formula & space group & system & functional & remark & result & measured \\
\hline
Rh$_{3}$Te$_{4}$ & No. 12 & (001) facet, 11.8 Å film & DFT-PBEsol & - & calculated bandgap energy 0.00 eV & bulk Rh3Te4 (Cr3S4 type, C2/m): band gap = 0 eV (metallic, no gap) \\
BiSb$_{3}$SeTe$_{5}$ & No. 8 & neutral Te on the Sb site (Te$_\text{Sb}$) (site 2 of 3), 30-atom cell, from the pure elements & PBE+D3(BJ) & - & E$_{f}$ 0.83 eV & - \\
ordered Hf$_{0.75}$Zr$_{0.25}$N & No. 166 & (11$\bar{2}$0) facet, 8.0 Å film & DFT-PBEsol & - & work function φ 3.60 eV & - \\
MgNi4S8 & R-3m & Zn substituting for Ni (site 2 of 2), 1 in 8 & DFT-PBE & doubtful & mean density of states in a window of roughly ±0.4 eV centred on E$_{F}$ 0.361 states/eV per atom & - \\
monoclinic hafnia & No. 14 & (010) facet, 7.8 Å film & DFT-PBEsol & - & ionization potential (IP) 3.73 eV & - \\
Ta$_{2}$Nb$_{2}$CN$_{3}$ & No. 156 & (11$\bar{2}$0) facet, 4.5 Å film & PET-OMat-S (machine-learned potential) & - & surface energy per unit area 2.68 J/m² & - \\
TiMo3CN3 & P3m1 & - & DFT-r2SCAN & - & enthalpy of formation -0.61 eV per atom & - \\
Cu2SeTe & Pmm2 & Ag substituting for Cu (8-fold site), 1 in 16 & PBE+D3(BJ) & - & mean density of states in a window of roughly ±0.4 eV centred on E$_{F}$ 0.443 states/eV per atom & - \\
Ni$_{2}$TlSe$_{2}$ & No. 139 & - & DFT-PBE & - & mean density of states in a window of roughly ±0.4 eV centred on E$_{F}$ 0.956 states/eV per atom & - \\
ordered In$_{0.5}$Al$_{0.25}$Ga$_{0.25}$P$_{0.75}$As$_{0.25}$ & No. 6 & - & PW91 & doubtful: it includes the strain energy of another functional's geometry & energy of mixing ΔE$_{mix}$ (reference states: In$_{2}$Ga$_{2}$P$_{3}$As and In$_{2}$Al$_{2}$P$_{3}$As, both in space group R3m) 1.168 meV per atom & - \\
FeB-type TiSi & Pnma & neutral Si interstitial, 32-atom cell & DFT-PBE & - & maximum atomic displacement in the host lattice 0.310 Å & - \\
palladium & - & film with its surfaces parallel to the (001) planes, about 10 Å thick, with Co for the outermost Pd & DFT-PBEsol & - & work function φ 4.57 eV & - \\